DFT results

compound & space group & functional & result \\
\hline
tetragonal barium strontium tin oxide Ba2SrSnO & P4/mmm & SevenNet-0 (machine-learned potential) & G_H 18.24 GPa; VRH-averaged elastic modulus E 47.59 GPa; highest Γ-point phonon frequency of the simulation cell 231.2 1/cm; ν (Hill average) 0.305; aggregate compressional wave velocity V_P 3.535 km s⁻¹; v_t (polycrystal) 1.874 km s⁻¹ \\
cubic V6SiAs & Pm-3 & PET-MAD-S 1.6 (machine-learned potential) & G_H 94.71 GPa; VRH-averaged elastic modulus E 240.8 GPa; elastic tensor component C11 319.4 GPa; elastic tensor component C12 103.3 GPa; elastic tensor component C44 86.75 GPa; ν (Hill average) 0.271 \\
monoclinic ordered AsSbSe0.5S0.5Te2 & P2/m & HSE06+D3(BJ) & G_H 31.01 GPa; VRH-averaged elastic modulus E 75.81 GPa; ν (Hill average) 0.222 \\
monoclinic intermetallic Ni5Pt3Al2 & Pm & PET-OMat-S (machine-learned potential) & G_H 63.30 GPa; VRH-averaged elastic modulus E 171.4 GPa; highest Γ-point phonon frequency of the simulation cell 320.5 1/cm; E_mix (ref. Ni4Al and Pt4Al, both I4/m) -57.35 meV atom⁻¹; ν (Hill average) 0.354; aggregate compressional wave velocity V_P 4.813 km s⁻¹ \\
InAl2P3 & I-4m2 & PET-OMAD-S (machine-learned potential) & G_H 36.14 GPa; VRH-averaged elastic modulus E 93.69 GPa; elastic tensor component C11 134.6 GPa; elastic tensor component C12 36.44 GPa; elastic tensor component C13 59.98 GPa; elastic tensor component C33 107.2 GPa \\
orthorhombic scandium silver hafnium sulfide ScAgHfS4 & Imma & PET-OMAD-S (machine-learned potential) & G_H 23.47 GPa; VRH-averaged elastic modulus E 63.89 GPa; ν (Hill average) 0.361; aggregate compressional wave velocity V_P 4.573 km s⁻¹; v_t (polycrystal) 2.132 km s⁻¹; Debye temperature Θ_D from the average sound velocity 258.6 K \\
trigonal TaNb2Si2C5 & P3m1 & SevenNet-0 (machine-learned potential) & G_H 61.12 GPa; VRH-averaged elastic modulus E 167.7 GPa; elastic tensor component C11 309.5 GPa; elastic tensor component C12 162.9 GPa; elastic tensor component C13 162.9 GPa; elastic tensor component C33 371.0 GPa \\
cubic intermetallic Zr2WAu & Fm-3m & PET-OMat-S (machine-learned potential) & G_H 51.61 GPa; VRH-averaged elastic modulus E 139.2 GPa; elastic tensor component C11 204.8 GPa; elastic tensor component C12 127.5 GPa; elastic tensor component C44 62.64 GPa; ν (Hill average) 0.349 \\
rhombohedral rubidium bismuth selenide RbBiSe2 & R-3m & SevenNet-l3i5 (machine-learned potential) & G_H 14.05 GPa; VRH-averaged elastic modulus E 35.75 GPa; elastic tensor component C11 47.64 GPa; elastic tensor component C12 15.69 GPa; elastic tensor component C13 16.79 GPa; elastic tensor component C33 42.20 GPa \\
tetragonal LaCoBN & P4/nmm & DFT-PBEsol & G_H 79.00 GPa; VRH-averaged elastic modulus E 206.5 GPa; elastic tensor component C11 264.9 GPa; elastic tensor component C12 153.2 GPa; elastic tensor component C13 119.6 GPa; elastic tensor component C33 290.9 GPa \\
orthorhombic tantalum vanadium carbide TaVC2 & Pmmn & PET-OMAD-S (machine-learned potential) & G_H 168.1 GPa; VRH-averaged elastic modulus E 422.4 GPa; ν (Hill average) 0.257; aggregate compressional wave velocity V_P 6.929 km s⁻¹; v_t (polycrystal) 3.964 km s⁻¹; Debye temperature Θ_D from the average sound velocity 610.0 K \\
rhombohedral ordered PbSe0.5Te0.5 & R-3m & PET-OMAD-S (machine-learned potential) & G_H 20.31 GPa; VRH-averaged elastic modulus E 52.53 GPa; elastic tensor component C11 68.57 GPa; elastic tensor component C12 20.26 GPa; elastic tensor component C13 36.76 GPa; elastic tensor component C33 56.18 GPa \\